Formula; Space group; Case; Method; Remark; Result
the reaction CHCCHCHO* → CHCHCCH* + O* on Pt(111); -; -; rev-vdW-DF2; -; "breaking C-O bond distance at the TS 1.96 Å; TS imaginary mode frequency with a frozen slab (absolute value) 343 1/cm; net Bader charge of the adsorbate at the transition state -0.62 e; ΔZPE‡ (forward) -0.07 eV"
HZO (HfZrO4); Pc; substitutional W impurity at the Hf site adjacent to a H interstitial, polar orthorhombic phase, Hf and Zr in alternate (001) planes, charge -2, spin 1/2, about C1 symmetry, nucleus: O with 2 Zr at 2.03 to 2.15 Å and 1 Hf at 2.12 Å, 3.25 Å from the atom with the most spin; HSE06; -; "isotropic hyperfine parameter a for ¹⁷O -6.35 MHz; ¹⁷O anisotropic HFCC A_aniso (A∥ = A_iso + 2A_aniso) -1.52 MHz; ¹⁷O quadrupole coupling constant 1.85 MHz; asymmetry of the EFG tensor 0.59; site spin magnetisation (Voronoi-cell integration) 0.014 electrons; s contribution to the site's PAW-sphere spin magnetisation 0.001 electrons"
a-InGaO (In:Ga = 2:1); -; O atom (bonded to 3 In at 2.03 to 2.10 Å), defect-free, quenched sample 4; r2SCAN with semicore states; "such values missed their lab check; a learned potential made the glass"; ¹⁷O quadrupolar coupling constant C_Q 4.99 MHz
CH2CH2OH on the methylcyclopentadienyl-modified Ru(0001) slab (initial MeCp surface density 1.9 per nm²); -; 1.59 nm² cell; RPBE//rev-vdW-DF2; "the same calculation in rev-vdW-DF2 missed its lab check on clean surfaces; the clean surface's cell may differ in width"; change in adsorption energy relative to the clean surface (positive = weaker binding) 0.20 eV
OH-terminated 4H-SiC(0001) (one OH per surface Si atom); -; "band of the Si-O stretch of OH bonded to Si (the lower in wavenumber of 2 such; 6 modes per cell) at the reacting site before the step O-H* + Hf(NMe2)4 → O-Hf(NMe2)3* + HNMe2, 1.0 nm² cell"; r2SCAN+rVV10; "not checked against measurements; an idealized termination"; out-of-plane IR intensity per cell 2.9 km/mol
sapphire (alumina); -; substitutional Se impurity at the O site, charge +4, Se relaxed off the site, like an interstitial beside a vacancy, no free-carrier scattering, 1e20 defects/cm³, 300 K, relaxation-time approximation; HSE06 (partly with r2SCAN force constants) + T-matrix and Boltzmann transport; "the same calculation in r2SCAN missed its lab check on dopants that give free carriers; the defect's scattering is probably a little low"; "50% accumulation frequency of the lattice thermal conductivity 3.5 THz; phonon mean free path at 50% cumulative thermal conductivity 54 nm"
hydroxylated (010) face of beta-Ga2O3 bearing 5.8 terminal and 5.8 bridging OH groups per square nanometer; -; "O atom (in C2H6GaO3; bonded to O and Ga, and to Ga of the surface) of the adsorbed product of the step O-GaMe2* + O3 → O-GaMe(OOOMe)* (earlier: GaMe3 binds at O-H and loses Me as CH4), coverage 0.73 per nm²"; HSE06 ΔSCF on r2SCAN+rVV10 geometries; "not checked against measurements; the product may have lower forms"; O 1s binding energy shift relative to O bonded to O in gas-phase O3 -4.17 eV
gallium nitride (GaN); P63mc; ordered alloy formed by replacing 1 out of every 8 Ga atoms with B, wurtzite structure, neutral Ga7BN8 cell of symmetry P3m1; r2SCAN; good to about 1 Å³; ΔV per B atom vs. the undoped host -12.8 Å3
HfO2 (polar orthorhombic, No. 29) doped with Mg and Mo on 3.12% and 3.12% of the cation sites respectively; -; stress-free, one quasi-random Hf30MgMoO64 cell; LDA; not checked against measurements; mean optical dielectric constant 5.31
hydrogen loss from adsorbed SiH3CH3 (SiH3CH3* → SiH2CH3* + H*) on the Si-terminated C54-TiSi2(111) slab carrying 4.4 preadsorbed CH3CH(CH3)O/nm²; -; 1.36 nm² cell; harmonic transition-state theory on RPBE//rev-vdW-DF2; "the layer has a lower arrangement that the search missed; the saddle has no imaginary mode on a rigid slab; the surface itself rearranges; counts from the reactant's rearranged layer; the top may be too high, as its layer is in a higher form than the reactant's; the search may have missed a lower arrangement of the layer; may be too fast, as any rise to the separated fragments isn't counted; a reactant or product has no intact minimum"; log10 of the reactive uptake coefficient at 300 °C, excluding site blocking by the layer -24.9
the gas-phase abstraction IrH(PF3)4 + H → Ir(PF3)4 + H2; -; -; transition-state theory with Eckart tunneling on ωB97M-V//ωB97X-D3(BJ); "not checked against measurements; strong spin-orbit coupling is left out"; "log₁₀ of the second-order rate constant (cm³ molecule⁻¹ s⁻¹) in the infinite-pressure limit at 100 °C -11.8; log₁₀ of the second-order rate constant (cm³ molecule⁻¹ s⁻¹) in the infinite-pressure limit at 200 °C -11.5; log₁₀ of the second-order rate constant (cm³ molecule⁻¹ s⁻¹) in the infinite-pressure limit at 300 °C -11.3; log₁₀ of the second-order rate constant (cm³ molecule⁻¹ s⁻¹) in the infinite-pressure limit at 400 °C -11.2"
HfAl2O5 (amorphous); -; reaction Hf-O + HCl → Hf-Cl + H-O of one molecule with one Hf-O bond, at one 3.89 Å bond picked for a low transition state and for a low product, with the attacked Hf bonded to 6 O, and the leaving O to 1 Al and 2 Hf at angles of 64°, 67° and 134° to the bond; r2SCAN on r2SCAN+rVV10 geometries; "the same calculation in r2SCAN+rVV10 missed its lab check on reaction energies; a learned potential made the glass; other bonds change too; the search is unsure in glasses with a metal; the molecule falls apart with no barrier; the attacked bond doesn't fully break; counted from a lower form of the glass"; reaction energy relative to the gas-phase molecule and the pristine glass (negative = exothermic) -0.36 eV